Calculated properties

Q: What does PBE+D3(BJ) give for 4Hb-TaS2 (on the lattice of TaSe2)?
A: The mean density of states in a window of roughly ±0.4 eV centred on EF is 0.563 states/eV per atom.